Calculated properties

intermetallic Mn2Pt (No. 139) was studied in r²SCAN, where its maximum atomic magnetic moment μ_max equals 3.95 μB, its magnetisation μ0M equals 0.00 T, its absolute value of the spin polarization at EF equals 0.0 % and its energy of the lowest non-ferromagnetic order relative to the ferromagnetic state equals -306.3 meV per magnetic atom. the lithium chromium molybdenum oxide Li4Cr3MoO8 (No. 5) was studied in HSE06, where its maximum atomic magnetic moment μ_max equals 2.44 μB and its magnetisation μ0M equals 0.00 T.